r2SCAN+rVV10 predicts that an Al atom (bonded to O and 2 C, and to O of the surface) of intact adsorbed AlMe2(OiPr) on clean m-ZrO2(-111) (coverage 0.75 × 10¹⁴ cm⁻²) has a r(Al-O) of 1.83 angstrom, a length of the shortest aluminum–carbon bond of 1.97 angstrom, a distance from Al to its farthest bonded C neighbor of 1.98 angstrom, an adsorbate–substrate bond distance d(Al–O) of 1.81 angstrom and a height z (z = 0 at the top heavy atom of the adsorbate-free surface) of 1.3 angstrom.
r2SCAN+rVV10 predicts that an Al atom (in C4H10AlO; bonded to O and C, and to 2 Ir of the surface) of the adsorbed product of the step AlMe2(OiPr) → AlMe(OiPr)* + Me* on Ir(111) (clean surface) (coverage 0.98 × 10¹⁴ cm⁻²) (remark: the product may have lower forms) has a r(Al-O) of 1.80 angstrom, a r(Al-C) of 1.95 angstrom, a minimum Al–Ir bond distance to the substrate of 2.51 angstrom, a length of the longest bond from aluminum to surface iridium of 2.54 angstrom and a height z (z = 0 at the top heavy atom of the adsorbate-free surface) of 2.1 angstrom.